First-principles data

formula, space group, functional, result
C14H14N2O5, P-1, r²SCAN+rVV10, m_e* at 10° from b 2.7 m_e; CB effective mass m_e* at 11° from the a* direction 11 m_e
HoCrO4, I4122, r²SCAN+U, in-plane (ab) electron effective mass 6.8 m_e; electron effective mass along the c axis 2.2 m_e
AgCuO2, P63/mmc, DFT (r2SCAN), in-plane (ab) electron effective mass 0.66 m_e; electron effective mass along the c axis 1.8 m_e
Ca5Cl12Mn, C2/m, r²SCAN+U+rVV10, electron effective mass along [010] 2.6 m_e; electron effective mass along [100] 2.6 m_e; effective electron mass along c* 50 m_e
Be2F8KMo, R-3, r²SCAN+U, in-plane (ab) electron effective mass 25 m_e
Ba2Sr2P2O, I4/mmm, r²SCAN+rVV10, in-plane (ab) electron effective mass 0.22 m_e; electron effective mass along the c axis 1.0 m_e
B2H8LiRb, Cmc21, DFT (r2SCAN), electron effective mass along [010] 0.48 m_e; electron effective mass along [100] 0.54 m_e; electron effective mass along the c axis 1.2 m_e
Tl2CoCl4, P21/m, r²SCAN+U+rVV10, electron effective mass along a direction 14° from [10−1] 8.0 m_e; electron effective mass along a direction 6° from [101] 26 m_e; electron effective mass along [010] 28 m_e
Ca5P3F, P63/mcm, DFT (r2SCAN), in-plane (ab) electron effective mass 2.3 m_e; electron effective mass along the c axis 0.83 m_e
Ni(H2PO2)2·6H2O, C2/c, r²SCAN+rVV10, effective electron mass along c* 3.2 m_e; electron effective mass along [010] 3.4 m_e; electron effective mass along [100] 4.5 m_e
Fr2NpO3, Cmc21, r²SCAN+rVV10, electron effective mass along the c axis 2.5 m_e
C2H3N3S, P21/c, r²SCAN+rVV10, m_e* at 4° from c 3.8 m_e; CB effective mass m_e* at 4° from the a* direction 5.2 m_e; electron effective mass along [010] 6.5 m_e
Co3Ni2O16Te3, Cm, r²SCAN+U, electron effective mass along [100] 0.78 m_e; electron effective mass along [010] 1.6 m_e; electron effective mass along the c axis 26 m_e
BaGe4LuN7, P63mc, DFT (r2SCAN), in-plane (ab) electron effective mass 0.25 m_e; electron effective mass along the c axis 0.31 m_e
Cu4S16Zr7, R3m, DFT (r2SCAN), in-plane (ab) electron effective mass 0.45 m_e; electron effective mass along the c axis 0.34 m_e
AlCa2O6Ta, C2/m, DFT (r2SCAN), electron effective mass along [010] 0.71 m_e; m_e* at 4° from c 1.1 m_e; CB effective mass m_e* at 4° from the a* direction 3.9 m_e
AgF6InK2, R-3, DFT (r2SCAN), in-plane (ab) electron effective mass 0.52 m_e; electron effective mass along the c axis 0.53 m_e
C9H10ClNO2, P-1, r²SCAN+rVV10, electron effective mass at 24° from the a axis 7.8 m_e; electron effective mass along a direction 17° from [10−1] 8.9 m_e; conduction-band effective mass 10° off the ac-plane normal 46 m_e
MnO12P4, P21/c, r²SCAN+U, electron effective mass along [010] 1.3 m_e; electron effective mass along the c axis 1.4 m_e
C6H16Cl6N4O4Re, P-1, r²SCAN+rVV10, m_e* at 11° from b 5.5 m_e; electron effective mass at 21° from the a axis 9.2 m_e
F3H2Tl, C2/c, DFT (r2SCAN), electron effective mass along [010] 0.68 m_e; electron effective mass at 13° from the a axis 0.72 m_e; conduction-band effective mass at 13° from the normal to the (001) plane 1.0 m_e
BH6Rb3, Cmc21, DFT (r2SCAN), electron effective mass along [100] 0.98 m_e; electron effective mass along the c axis 1.0 m_e; electron effective mass along [010] 3.1 m_e
AlNb3O24P6, R3, DFT (r2SCAN), in-plane (ab) electron effective mass 6.9 m_e; electron effective mass along the c axis 6.3 m_e
C7H8Br3N, P21/c, r²SCAN+rVV10, conduction-band effective mass at 13° from the normal to the (001) plane 5.3 m_e; electron effective mass along [010] 12 m_e; electron effective mass at 13° from the a axis 16 m_e
AlCaGaSe4, P4/nbm, r²SCAN+rVV10, in-plane (ab) electron effective mass 0.42 m_e; electron effective mass along the c axis 0.31 m_e
F6MnSr, R-3m, r²SCAN+U, in-plane (ab) electron effective mass 5.2 m_e; electron effective mass along the c axis 2.4 m_e
AtCl2Cs, R-3m, r²SCAN+rVV10, in-plane (ab) electron effective mass 2.6 m_e; electron effective mass along the c axis 0.50 m_e
Rb5KBi2, P-6m2, r²SCAN+rVV10, in-plane (ab) electron effective mass 0.14 m_e; electron effective mass along the c axis 0.094 m_e
Cl5Fr2OTa, I4mm, r²SCAN+rVV10, in-plane (ab) electron effective mass 1.3 m_e; electron effective mass along the c axis 13 m_e
B2Na2O6Pt, R-3, DFT (r2SCAN), in-plane (ab) electron effective mass 2.6 m_e; electron effective mass along the c axis 2.5 m_e
K3In2RhO6, C2/m, DFT (r2SCAN), electron effective mass along [010] 0.41 m_e; electron effective mass at 8° from the a axis 0.43 m_e; conduction-band effective mass at 8° from the normal to the (001) plane 0.47 m_e
Tl2PuO2Cl4, C2/m, r²SCAN+rVV10, electron effective mass along [010] 7.4 m_e